Computed values

| crystal | space group | system | theory | result |
|---|---|---|---|---|
| Y4AsTe3 | I4/mmm | (100) surface plane, 9.0 Å thick layer | HSE06 | vacuum work function 2.8 eV |
| Al7P4SbAs2 | P1 | - | r2SCAN | volume per atom 22 Å3/atom |
| Ag2HgI4 | P-42m | Cd substituting for Hg, 25% Cd | HSE06 | c-axis length 6.379 Å; avg. dopant–NN distance (4 neighbors) 2.822 Å |
| Y4ZnN3 | P63/mmc | neutral Y vacancy (V_Y) (6-fold site), 48-atom host supercell, chemical potentials taken from the elemental phases | PBEsol | formation energy E_f 4.9 eV |
| AgCu2Zn3 | P4/mmm | neutral Cu vacancy (V_Cu), 24 atoms per supercell | r2SCAN | electronic DOS in a window of about ±0.4 eV centered on the Fermi energy 0.251 states/eV per atom |
| Cr6MnFe | P4/mmm | Pt substitutional on Fe (Pt_Fe), substituted fraction x = 1/4 | PET-OMat-S (machine-learned potential) | ΔE_sub 0.1 eV |
| Ru2B3 | P63/mmc | P substitutional on B (P_B) (6-fold site), substituted fraction x = 1/24 | PBEsol | electronic DOS in a window of about ±0.4 eV centered on the Fermi energy 0.263 states/eV per atom |
| FeNb2O6 | C2/m | - | LDA | net magnetization 0.4 μB per atom |